First-principles data

MACE-MPA-0 (machine-learned potential) gives monoclinic AlB2GaInN5 in Cm a G_VRH of 101.9 GPa, a modulus of elasticity (Hill average) of 261.1 GPa, a Γ-point frequency of the computational cell's topmost phonon branch of 893.9 cm^-1, a Poisson's ratio (Voigt–Reuss–Hill average) of 0.281, a polycrystalline longitudinal sound velocity of 7.982 km/s and a polycrystalline transverse sound velocity of 4.403 km/s. PET-OMat-S (machine-learned potential) gives orthorhombic CoNi2PtTi2Zn2 in C222 a G_VRH of 62.36 GPa, a modulus of elasticity (Hill average) of 166.9 GPa, a Γ-point frequency of the computational cell's topmost phonon branch of 296.3 cm^-1, an energy relative to the composition-weighted average of TiPtNiZn and TiCoNiZn in their I-4m2 forms of 10.41 meV/atom, a Poisson's ratio (Voigt–Reuss–Hill average) of 0.339 and a polycrystalline longitudinal sound velocity of 5.207 km/s.